{"compound": "short-circuited Mo(110)/Pca2_1-Hf₀.₅Zr₀.₅O₂(001)/Mo(110) heterostructure", "system": "8 cation planes thick, ordered alloy, bcc Mo strained to fit the film, abrupt single-domain model, polarization counted from cubic fluorite, with Mo in place of all the outermost cations and 1 O added for each outermost cation at its top interface, at the top electrode", "method": "LDA on r2SCAN+rVV10 geometries", "remark": "the same calculation in r2SCAN+rVV10 missed its lab check; sensitive to spin; includes any change in the interface's bonding", "n-type SBH difference between polarization states (away from minus toward the electrode) [eV]": 0.36}
{"compound": "As₂Se₃ in non-crystalline form", "system": "one NH3 molecule, most favorable site in one cell, center to nearest glass atom 2.56 Å before insertion, shortest contact after insertion 2.50 Å for N–As, no thermal motion", "method": "r2SCAN+rVV10", "remark": "a learned potential made the glass", "net Bader charge on the molecule [e]": 0.08, "length of the molecule's longest bond [Å]": 1.023, "displacement of the most displaced atom of the amorphous host [Å]": 0.42, "distortion energy of the glass matrix [eV]": 0.15}
{"compound": "HCOO adsorbed on Mo(110) precovered with 1.7 C6H6 per nm²", "system": "1.75 nm² cell", "method": "rev-vdW-DF2", "remark": "this method missed its lab check on clean surfaces", "ΔE_f (vs. H₂O(g), CH₄(g), H₂(g)) [eV]": -0.20}
{"compound": "CdF₂ surface with (111) orientation", "system": "reaction Cd(Me2amd)2* → Cd vacancy + Cd(Me2amd)2(g) (Me2amd = N,N'-dimethylacetamidinate) at a top Cd atom (originally bonded to 7 F), 1.50 nm^2 surface supercell", "method": "HSE06-D3(BJ)//r2SCAN+rVV10", "remark": "not checked against measurements; a state may be metastable", "etch product desorption energy [eV]": 3.84}
{"compound": "β-Si₃N₄(0001) surface with 6.0 NH₂ and 6.0 NH groups per nm²", "system": "F atom (bonded to N of the surface) of reacted ClF3 (split into ClF2 (with no bond to the surface) and F (on N)), areal coverage of 0.67 per square nanometer", "method": "PBEsol ΔSCF on r2SCAN+rVV10 geometries", "remark": "not checked against measurements; other products may be lower; less sure, as electrons probably drifted into a level that the hole pulls down", "E_B(F 1s) minus mean E_B of the 3 F bonded to Cl in gaseous ClF₃ [eV]": -2.57}
{"compound": "reaction Hf(MeCp)(NH)* → Hf(NH)* + (MeCp)* on Hf/N-terminated HfN(100)", "method": "rev-vdW-DF2", "remark": "this method puts whole depositions too far uphill", "reaction energy for separately adsorbed reactants and products [eV]": 1.09}
{"compound": "Si₀.₅Ge₀.₅(100) with OH bonded to each dimer's Si and H bonded to its Ge, alternating from side to side along the dimer row", "system": "band of the antisymmetric Mo-O stretch of O bonded to Mo (one mode per cell) at the reacting site after the step O-H* + MoO2Cl2 → O-MoO2Cl* + HCl, supercell cross-section 1.2 nm²", "method": "DFT (PBEsol)", "remark": "not checked against measurements; one random arrangement of the alloy; the product may have lower forms; rough, from few k-points", "IR band intensity per simulation cell (sum over both field directions parallel to the surface) [km/mol]": 270}
{"compound": "SiH(CH₃)₃ adsorbed on Ir(111) already carrying 7.8 Cl adatoms per square nanometre", "system": "cell cross-section 1.03 nm^2", "method": "optB88-vdW//rev-vdW-DF2", "remark": "the same calculation in rev-vdW-DF2 missed its lab check on clean surfaces; it may split as it lands; the search may have missed a lower arrangement of the layer", "adsorption energy penalty vs. the clean surface (positive = weaker binding) [eV]": 0.11}
{"compound": "clean (100) surface of germanium with buckled dimers in a p(2×2) arrangement", "system": "recoil ejection of Ge from the surface, kick 50° from the outward normal at a random open azimuth to the outermost Ge, which has 3 Ge–Ge bonds to the surface, 1.28 nm² cell at 0 K", "method": "r2SCAN molecular dynamics", "remark": "this method missed its lab check on differences between elements' cohesive energies; a weaker kick sends it skimming sideways, and might free it in the end; from the kinematics of one elastic head-on hit from behind, so not a sputtering threshold", "minimum He ion energy needed to transfer the threshold recoil energy [eV]": 53.8, "minimum Ne ion energy needed to transfer the threshold recoil energy [eV]": 15.7, "minimum Ar ion energy needed to transfer the threshold recoil energy [eV]": 11.6, "minimum Kr ion energy needed to transfer the threshold recoil energy [eV]": 10.7, "minimum Xe ion energy needed to transfer the threshold recoil energy [eV]": 11.6, "knock-on threshold (incident electron energy) [keV]": 277}
{"compound": "4H-silicon carbide", "system": "P-vacancy pair (PC–VSi), 4H polytype, charge -3, C3v symmetry, atom: the defect's P, with 3 Si as neighbours", "method": "RPBE at r2SCAN's lattice", "ω_E (stiffest axis, all other atoms clamped) [cm⁻¹]": 390}
{"compound": "amorphous oxide with a metal composition of In:Ga:Zn = 2:1:3", "system": "O atom (neighbours Zn at 2.00 Å (which has 4 O), Zn at 2.02 Å (4 O), Zn at 2.07 Å (4 O), In at 2.12 Å (4 O); 2.32 Å from the defect) at an O vacancy (charge +2; the missing O was bonded to 2 In and 1 Zn; nearest metals Zn at 2.1 Å, In at 2.4 Å, In at 2.8 Å, Zn at 3.1 Å and Zn at 3.1 Å)", "method": "r2SCAN ΔSCF", "remark": "not checked against measurements; a learned potential made the glass; includes a lasting rearrangement of the glass; without the cell's charged background, about 0.2 eV higher per unit of positive charge", "O 1s core-level shift (CLS) from the mean O binding energy in the pristine film [eV]": 0.55}
{"compound": "MgO(111) (hydroxylated, bridging OH: 13.1 nm⁻²)", "system": "C atom (bonded to 3 H and C; one of 2 alike) of intact adsorbed ZnEt2, areal coverage of 1.09 per square nanometer", "method": "HSE06 ΔSCF on r2SCAN+rVV10 geometries", "remark": "its lab check passed, but had no case like this", "C 1s core-level binding energy (CLBE, from the surface's pre-adsorption vacuum level, aligned to one measured peak) [eV]": 287.90}
{"compound": "Zn(C₂H₅)₂* → Zn(C₂H₅)* + C₂H₅* on Pt(111)", "method": "harmonic transition-state theory on RPBE//rev-vdW-DF2", "remark": "it probably has a faster way to split; the saddle is mainly another motion than the bond's breaking", "log10 of the forward rate coefficient in s⁻¹ at 200 °C": 12.0, "log10 of the forward rate coefficient in s⁻¹ at 300 °C": 12.1, "log10 of the forward rate coefficient in s⁻¹ at 400 °C": 12.2, "log10(k_rev/s⁻¹) at 300 °C, per site at unit coverages": 0.4, "log10 of the probability of reaction per surface impingement from the gas at 300 °C": -1.7}
{"compound": "zinc oxide (ZnO)", "system": "Ag-Si pair (AgZn–SiZn), charge +1, C1 symmetry, local vibrational mode: the 3rd highest of 5", "method": "r2SCAN meta-GGA", "fraction of the mode's kinetic energy localized on the defect's Si atom": 0.44, "fraction of the mode's kinetic energy on an O atom 1.67 Å from the defect's Si (larger fraction of 2 such atoms)": 0.31, "modal KE fraction (O neighbour, 1.66 Å from defect Si)": 0.13, "KE(O)/KE(mode) for O at 1.67 Å from defect Si (lower ratio of 2 such atoms)": 0.09, "vibration angle of the defect's Si atom with respect to the c-axis [degrees]": 24}
{"compound": "monoclinic HfO2", "space_group": "P21/c", "system": "Lu on Hf's site next to Ti on Hf's site, charge 0, spin 1/2, about C1 symmetry, nucleus: Hf with 7 O at 2.04 to 2.27 Å, 2.27 Å from the atom with the most spin", "method": "r2SCAN on HSE06 geometries", "Voronoi atomic spin population ρ [electrons]": -0.011}
{"compound": "monolayer WSe₂ capped with amorphous Al₂O₃", "system": "Al atom (bonded to 5 O at 1.83 to 1.99 Å; 1.8 Å from the defect's centre; 2.2 Å into the amorphous Al2O3 from the interface) at an O dangling bond (backed by one Al) (charge -1; 1.4 Å into the amorphous Al2O3 from the interface) in a stack", "method": "r2SCAN ΔSCF on HSE06+D3(BJ) geometries", "remark": "atoms' shifts narrowly missed their lab check; one small model of the interface; includes a wider rearrangement of the stack; a bond of the stack has broken; the frozen core made Al's shifts 12% off in test molecules", "ΔE_B(Al 2p) relative to the same atom in the defect-free system [eV]": 0.14}